Simulation summary

Compound; Symmetry; System; Functional; Remark; Calculated energy band gap [eV]; experiment
In4GaP4Sb; Imm2; (100) surface, 4.2 Å film; HSE12s+SOC; -; 1.1; -
Ti₃VMo₄Pd₄; I4mm, tetragonal; -; HSE06; -; 0.0; -
InGaTe; -; (112̄0) surface slab, ~8 Å thick, outermost In replaced by Sc; HSE12; -; 0.0; -
VWGeSi₃; P4mm, tetragonal; -; r2SCAN+SOC; -; 0.0; -
Y₂O₃ (yttrium(III) oxide); -; (001) surface slab, ~13 Å thick, outermost Y replaced by Gd; v2-sregTM; -; 2.2; -
(110) Zr₄CN₃ surface; P4/mmm, tetragonal; 11.5 Å thin film; HSEsol; -; 0.0; -
PbSe (lead(II) selenide); P6₃/mmc, hexagonal; -; r2SCAN+rVV10; doubtful: the gap is so narrow that the bands may be crossed or inverted; 0.0; PbSe (phase not stated): band gap = 0.27 eV (bulk)
SbAlO₃; R3m, rhombohedral; -; OFR2; -; 3.1; -
Zn2GeTe4; I-42m; (101) surface, 5.3 Å film; HSE06; -; 2.1; -
CaAu₂Si₂; -; (100) surface slab, ~11 Å thick, outermost Au replaced by Ag; HSE06; -; 0.0; -
Ti2Co2In; P4/mbm; -; r²SCAN; -; 0.0; -
(100) ordered ZnS₀.₆Se₀.₄ surface; Imm2, orthorhombic; 7.7 Å thin film; sX-LDA; -; 3.1; -